First-principles data

hexagonal Sc₃Sb₂Te [P6₃/mmc], spin-orbit: if heavy / the Boltzmann equation for a metal (on r2SCAN's electron-phonon coupling, with PBEsol's spin-orbit correction) / phonon-limited resistivity at 300 K in r2SCAN, with any correction for spin-orbit coupling 27.81 μΩ cm / phonon-limited resistivity at 300 K along the best direction 19.98 μΩ cm / ratio of the highest to the lowest resistivity by direction 6.44 / mean free path of electrons at 300 K in r2SCAN, with any correction for spin-orbit coupling 11.0 nm / Drude lifetime of the electrons at 300 K in r2SCAN, with any correction for spin-orbit coupling 23.1 fs / resistivity at 300 K of a square wire 8 nm wide in r2SCAN, with any correction for spin-orbit coupling 39.0 μΩ cm
trigonal Na₂LuIn₃Te₆ [P3̄m1], spin-orbit: if heavy / the Boltzmann equation for a metal (on r2SCAN's electron-phonon coupling, with PBEsol's spin-orbit correction) / phonon-limited resistivity at 300 K in r2SCAN, with any correction for spin-orbit coupling 71.29 μΩ cm / phonon-limited resistivity at 300 K along the best direction 47.91 μΩ cm / ratio of the highest to the lowest resistivity by direction 61.48 / mean free path of electrons at 300 K in r2SCAN, with any correction for spin-orbit coupling 8.9 nm / Drude lifetime of the electrons at 300 K in r2SCAN, with any correction for spin-orbit coupling 9.5 fs / resistivity at 300 K of a square wire 8 nm wide in r2SCAN, with any correction for spin-orbit coupling 72.0 μΩ cm
ScNbB4 [P6/mmm], spin-orbit: if heavy / phonons alone in r2SCAN, at 300 K / phonon-limited resistivity at 300 K in r2SCAN, with any correction for spin-orbit coupling 8.06 μΩ cm / mean free path of electrons at 300 K in r2SCAN, with any correction for spin-orbit coupling 25.3 nm
tetragonal PdPtBe₂ [P4/mmm], spin-orbit: if heavy / the Boltzmann equation for a metal (on r2SCAN's electron-phonon coupling, with PBEsol's spin-orbit correction) / phonon-limited resistivity at 300 K in r2SCAN, with any correction for spin-orbit coupling 7.84 μΩ cm / phonon-limited resistivity at 300 K along the best direction in r2SCAN, with any correction for spin-orbit coupling 7.24 μΩ cm / ratio of the highest to the lowest resistivity by direction in r2SCAN, with any correction for spin-orbit coupling 1.13 / mean free path of electrons at 300 K in r2SCAN, with any correction for spin-orbit coupling 18.3 nm / Drude lifetime of the electrons at 300 K in r2SCAN, with any correction for spin-orbit coupling 13.8 fs / resistivity at 300 K of a square wire 8 nm wide in r2SCAN, with any correction for spin-orbit coupling 18.7 μΩ cm
LaThAs2 [R-3m], spin-orbit: if heavy / the Boltzmann equation for a metal (on r2SCAN's electron-phonon coupling, with PBEsol's spin-orbit correction) / phonon-limited resistivity at 300 K in r2SCAN, with any correction for spin-orbit coupling 19.01 μΩ cm / phonon-limited resistivity at 300 K along the best direction in r2SCAN, with any correction for spin-orbit coupling 17.94 μΩ cm / ratio of the highest to the lowest resistivity by direction in r2SCAN, with any correction for spin-orbit coupling 1.09 / mean free path of electrons at 300 K in r2SCAN, with any correction for spin-orbit coupling 10.2 nm / Drude lifetime of the electrons at 300 K 14.5 fs / resistivity at 300 K of a square wire 8 nm wide in r2SCAN, with any correction for spin-orbit coupling 44.4 μΩ cm
CrB-type ScSi, spin-orbit: if heavy / phonons alone in r2SCAN, at 300 K / phonon-limited resistivity at 300 K in r2SCAN, with any correction for spin-orbit coupling 17.71 μΩ cm / mean free path of electrons at 300 K in r2SCAN, with any correction for spin-orbit coupling 9.3 nm
orthorhombic Mg₈GeSb [Pmmm], spin-orbit: if heavy / the Boltzmann equation for a metal (on r2SCAN's electron-phonon coupling, with PBEsol's spin-orbit correction) / phonon-limited resistivity at 300 K in r2SCAN, with any correction for spin-orbit coupling 11.82 μΩ cm / phonon-limited resistivity at 300 K along the best direction 10.84 μΩ cm / ratio of the highest to the lowest resistivity by direction 1.17 / mean free path of electrons at 300 K in r2SCAN, with any correction for spin-orbit coupling 14.8 nm / Drude lifetime of the electrons at 300 K in r2SCAN, with any correction for spin-orbit coupling 14.9 fs / resistivity at 300 K of a square wire 8 nm wide in r2SCAN, with any correction for spin-orbit coupling 22.6 μΩ cm
orthorhombic RhIr₂Sn₃ [Pmc2₁], spin-orbit: if heavy / the Boltzmann equation for a metal (on r2SCAN's electron-phonon coupling, with PBEsol's spin-orbit correction) / phonon-limited resistivity at 300 K in r2SCAN, with any correction for spin-orbit coupling 6.80 μΩ cm / phonon-limited resistivity at 300 K along the best direction 2.43 μΩ cm / ratio of the highest to the lowest resistivity by direction 28.22 / mean free path of electrons at 300 K in r2SCAN, with any correction for spin-orbit coupling 23.6 nm / Drude lifetime of the electrons at 300 K in r2SCAN, with any correction for spin-orbit coupling 26.0 fs / resistivity at 300 K of a square wire 8 nm wide in r2SCAN, with any correction for spin-orbit coupling 4.2 μΩ cm
orthorhombic LuPd₂Au₂ [Cmmm], spin-orbit: if heavy / the Boltzmann equation for a metal (on r2SCAN's electron-phonon coupling, with PBEsol's spin-orbit correction) / phonon-limited resistivity at 300 K in r2SCAN, with any correction for spin-orbit coupling 9.72 μΩ cm / phonon-limited resistivity at 300 K along the best direction 6.60 μΩ cm / ratio of the highest to the lowest resistivity by direction 2.35 / mean free path of electrons at 300 K in r2SCAN, with any correction for spin-orbit coupling 29.2 nm / Drude lifetime of the electrons at 300 K in r2SCAN, with any correction for spin-orbit coupling 33.6 fs / resistivity at 300 K of a square wire 8 nm wide in r2SCAN, with any correction for spin-orbit coupling 21.5 μΩ cm
C49 HfSi₂, spin-orbit: if heavy / the Boltzmann equation for a metal (on r2SCAN's electron-phonon coupling, with PBEsol's spin-orbit correction) / phonon-limited resistivity at 300 K in r2SCAN, with any correction for spin-orbit coupling 18.23 μΩ cm / phonon-limited resistivity at 300 K along the best direction in r2SCAN, with any correction for spin-orbit coupling 12.87 μΩ cm / ratio of the highest to the lowest resistivity by direction in r2SCAN, with any correction for spin-orbit coupling 3.18 / mean free path of electrons at 300 K in r2SCAN, with any correction for spin-orbit coupling 13.3 nm / Drude lifetime of the electrons at 300 K 18.1 fs / resistivity at 300 K of a square wire 8 nm wide in r2SCAN, with any correction for spin-orbit coupling 30.8 μΩ cm
rhombohedral KHf₄N₅ [R3̄m], spin-orbit: if heavy / the Boltzmann equation for a metal (on r2SCAN's electron-phonon coupling, with PBEsol's spin-orbit correction) / phonon-limited resistivity at 300 K in r2SCAN, with any correction for spin-orbit coupling 81.36 μΩ cm / phonon-limited resistivity at 300 K along the best direction 55.47 μΩ cm / ratio of the highest to the lowest resistivity by direction 22.10 / mean free path of electrons at 300 K in r2SCAN, with any correction for spin-orbit coupling 3.7 nm / Drude lifetime of the electrons at 300 K in r2SCAN, with any correction for spin-orbit coupling 5.6 fs / resistivity at 300 K of a square wire 8 nm wide in r2SCAN, with any correction for spin-orbit coupling 69.6 μΩ cm
trigonal MgZr₂N₃ [P3̄m1], spin-orbit: if heavy / phonons alone in r2SCAN, at 300 K / phonon-limited resistivity at 300 K in r2SCAN, with any correction for spin-orbit coupling 64.76 μΩ cm / mean free path of electrons at 300 K in r2SCAN, with any correction for spin-orbit coupling 2.9 nm
trigonal Zr₇N₆Cl₂ [P3̄m1], spin-orbit: if heavy / phonons alone in r2SCAN, at 300 K / phonon-limited resistivity at 300 K in r2SCAN, with any correction for spin-orbit coupling 81.73 μΩ cm / mean free path of electrons at 300 K in r2SCAN, with any correction for spin-orbit coupling 2.0 nm
TaPt2 [Immm], spin-orbit: if heavy / the Boltzmann equation for a metal (on r2SCAN's electron-phonon coupling, with PBEsol's spin-orbit correction) / phonon-limited resistivity at 300 K in r2SCAN, with any correction for spin-orbit coupling 16.12 μΩ cm / phonon-limited resistivity at 300 K along the best direction in r2SCAN, with any correction for spin-orbit coupling 9.21 μΩ cm / ratio of the highest to the lowest resistivity by direction in r2SCAN, with any correction for spin-orbit coupling 6.25 / mean free path of electrons at 300 K in r2SCAN, with any correction for spin-orbit coupling 7.1 nm / Drude lifetime of the electrons at 300 K 8.9 fs / resistivity at 300 K of a square wire 8 nm wide in r2SCAN, with any correction for spin-orbit coupling 14.4 μΩ cm
orthorhombic Y₃Ga₂Ge₂ [Immm], spin-orbit: if heavy / phonons alone in r2SCAN, at 300 K / phonon-limited resistivity at 300 K in r2SCAN, with any correction for spin-orbit coupling 48.60 μΩ cm / mean free path of electrons at 300 K in r2SCAN, with any correction for spin-orbit coupling 4.2 nm
Y5Bi4S [R-3m], spin-orbit: if heavy / the Boltzmann equation for a metal (on r2SCAN's electron-phonon coupling, with PBEsol's spin-orbit correction) / phonon-limited resistivity at 300 K in r2SCAN, with any correction for spin-orbit coupling 79.30 μΩ cm / phonon-limited resistivity at 300 K along the best direction in r2SCAN, with any correction for spin-orbit coupling 64.34 μΩ cm / ratio of the highest to the lowest resistivity by direction in r2SCAN, with any correction for spin-orbit coupling 2.30 / mean free path of electrons at 300 K in r2SCAN, with any correction for spin-orbit coupling 6.6 nm / Drude lifetime of the electrons at 300 K in r2SCAN, with any correction for spin-orbit coupling 10.5 fs / resistivity at 300 K of a square wire 8 nm wide in r2SCAN, with any correction for spin-orbit coupling 98.1 μΩ cm
tetragonal Mg₂PdZnGe₂ [P4̄m2], spin-orbit: if heavy / phonons alone in r2SCAN, at 300 K / phonon-limited resistivity at 300 K in r2SCAN, with any correction for spin-orbit coupling 15.30 μΩ cm / mean free path of electrons at 300 K in r2SCAN, with any correction for spin-orbit coupling 10.0 nm
trigonal Li₂ScAg₁₁B₄ [P3̄m1], spin-orbit: if heavy / phonons alone in r2SCAN, at 300 K / phonon-limited resistivity at 300 K in r2SCAN, with any correction for spin-orbit coupling 5.24 μΩ cm / mean free path of electrons at 300 K in r2SCAN, with any correction for spin-orbit coupling 24.9 nm
YScTi2B8 [P6/mmm], spin-orbit: if heavy / phonons alone in r2SCAN, at 300 K / phonon-limited resistivity at 300 K in r2SCAN, with any correction for spin-orbit coupling 8.55 μΩ cm / mean free path of electrons at 300 K in r2SCAN, with any correction for spin-orbit coupling 15.7 nm
tetragonal ThRhPd₂ [P4/mmm], spin-orbit: if heavy / the Boltzmann equation for a metal (on r2SCAN's electron-phonon coupling, with PBEsol's spin-orbit correction) / phonon-limited resistivity at 300 K in r2SCAN, with any correction for spin-orbit coupling 13.10 μΩ cm / phonon-limited resistivity at 300 K along the best direction in r2SCAN, with any correction for spin-orbit coupling 12.61 μΩ cm / ratio of the highest to the lowest resistivity by direction in r2SCAN, with any correction for spin-orbit coupling 1.13 / mean free path of electrons at 300 K in r2SCAN, with any correction for spin-orbit coupling 15.2 nm / Drude lifetime of the electrons at 300 K 20.1 fs / resistivity at 300 K of a square wire 8 nm wide in r2SCAN, with any correction for spin-orbit coupling 21.0 μΩ cm
Ti5CS4 [R-3m], spin-orbit: if heavy / phonons alone in r2SCAN, at 300 K / phonon-limited resistivity at 300 K in r2SCAN, with any correction for spin-orbit coupling 44.18 μΩ cm / mean free path of electrons at 300 K in r2SCAN, with any correction for spin-orbit coupling 8.5 nm
trigonal TaNb₂Mo₃ [P3̄m1], spin-orbit: if heavy / the Boltzmann equation for a metal (on r2SCAN's electron-phonon coupling, with PBEsol's spin-orbit correction) / phonon-limited resistivity at 300 K in r2SCAN, with any correction for spin-orbit coupling 5.34 μΩ cm / phonon-limited resistivity at 300 K along the best direction in r2SCAN, with any correction for spin-orbit coupling 5.01 μΩ cm / ratio of the highest to the lowest resistivity by direction in r2SCAN, with any correction for spin-orbit coupling 1.10 / mean free path of electrons at 300 K in r2SCAN, with any correction for spin-orbit coupling 14.9 nm / Drude lifetime of the electrons at 300 K in r2SCAN, with any correction for spin-orbit coupling 16.4 fs / resistivity at 300 K of a square wire 8 nm wide 12.2 μΩ cm
rhombohedral In₃Se₄ [R3̄m], spin-orbit: if heavy / phonons alone in r2SCAN, at 300 K / phonon-limited resistivity at 300 K in r2SCAN, with any correction for spin-orbit coupling 98.75 μΩ cm / mean free path of electrons at 300 K in r2SCAN, with any correction for spin-orbit coupling 5.1 nm
YGeH [Cmcm], spin-orbit: if heavy / phonons alone in r2SCAN, at 300 K / phonon-limited resistivity at 300 K in r2SCAN, with any correction for spin-orbit coupling 28.61 μΩ cm / mean free path of electrons at 300 K in r2SCAN, with any correction for spin-orbit coupling 10.5 nm
rhombohedral Sc₇ZrNb₂N₁₀ [R3̄m], spin-orbit: if heavy / phonons alone in r2SCAN, at 300 K / phonon-limited resistivity at 300 K in r2SCAN, with any correction for spin-orbit coupling 53.29 μΩ cm / mean free path of electrons at 300 K 12.5 nm
trigonal Sc₃B₃N [P3̄m1], spin-orbit: if heavy / phonons alone in r2SCAN, at 300 K / phonon-limited resistivity at 300 K in r2SCAN, with any correction for spin-orbit coupling 25.10 μΩ cm / mean free path of electrons at 300 K in r2SCAN, with any correction for spin-orbit coupling 9.8 nm
Y3Ga5Si [P-62m], spin-orbit: if heavy / phonons alone in r2SCAN, at 300 K / phonon-limited resistivity at 300 K in r2SCAN, with any correction for spin-orbit coupling 32.65 μΩ cm / mean free path of electrons at 300 K in r2SCAN, with any correction for spin-orbit coupling 5.7 nm
orthorhombic Y₂GaAl₅ [Cmcm], spin-orbit: if heavy / phonons alone in r2SCAN, at 300 K / phonon-limited resistivity at 300 K in r2SCAN, with any correction for spin-orbit coupling 14.35 μΩ cm / mean free path of electrons at 300 K in r2SCAN, with any correction for spin-orbit coupling 15.4 nm
tetragonal LiTi₄N₄ [I4/m], spin-orbit: if heavy / phonons alone in r2SCAN, at 300 K / phonon-limited resistivity at 300 K in r2SCAN, with any correction for spin-orbit coupling 21.29 μΩ cm / mean free path of electrons at 300 K in r2SCAN, with any correction for spin-orbit coupling 6.3 nm
Nb₂GaC MAX phase [P6₃/mmc], spin-orbit: if heavy / phonons alone in r2SCAN, at 300 K / phonon-limited resistivity at 300 K in r2SCAN, with any correction for spin-orbit coupling 23.57 μΩ cm / mean free path of electrons at 300 K in r2SCAN, with any correction for spin-orbit coupling 6.0 nm
KAg3Au2 [P6/mmm], spin-orbit: if heavy / the Boltzmann equation for a metal (on r2SCAN's electron-phonon coupling, with PBEsol's spin-orbit correction) / phonon-limited resistivity at 300 K in r2SCAN, with any correction for spin-orbit coupling 8.82 μΩ cm / phonon-limited resistivity at 300 K along the best direction in r2SCAN, with any correction for spin-orbit coupling 4.85 μΩ cm / ratio of the highest to the lowest resistivity by direction in r2SCAN, with any correction for spin-orbit coupling 3.07 / mean free path of electrons at 300 K in r2SCAN, with any correction for spin-orbit coupling 18.3 nm / Drude lifetime of the electrons at 300 K 16.2 fs / resistivity at 300 K of a square wire 8 nm wide in r2SCAN, with any correction for spin-orbit coupling 14.0 μΩ cm
Zr2Rh [I4/mmm], spin-orbit: if heavy / phonons alone in r2SCAN, at 300 K / phonon-limited resistivity at 300 K in r2SCAN, with any correction for spin-orbit coupling 32.75 μΩ cm / mean free path of electrons at 300 K in r2SCAN, with any correction for spin-orbit coupling 4.8 nm